Calculated properties

r²SCAN+rVV10 predicts that Ba3Sn2P4 in P21/c has an elastic modulus c44 of 33.6 GPa, an elastic modulus c55 of 33.7 GPa, an elastic modulus c66 of 29.8 GPa, an elastic modulus c15 of -10.6 GPa, an elastic modulus c25 of 10.6 GPa and an elastic modulus c35 of 0.9 GPa. r²SCAN+rVV10 gives monoclinic C6H4LiNO3 in C2/c, #15 an elastic modulus c11 of 81.1 GPa, an elastic modulus c12 of 18.7 GPa, an elastic modulus c13 of 6.4 GPa, an elastic modulus c22 of 18.3 GPa, an elastic modulus c23 of 11.3 GPa and an elastic modulus c33 of 34.6 GPa. DFT-r2SCAN predicts that tetragonal Ti3TaCo2 in P4/mmm, #123 has an elastic modulus c11 of 274 GPa, an elastic modulus c12 of 86.7 GPa, an elastic modulus c13 of 125 GPa, an elastic modulus c33 of 211 GPa, an elastic modulus c44 of 93.2 GPa and an elastic modulus c66 of 55.5 GPa. DFT-r2SCAN predicts that Sc2Cr4Si5 in Ibam has an elastic modulus c44 of 107 GPa, an elastic modulus c55 of 78.0 GPa and an elastic modulus c66 of 121 GPa.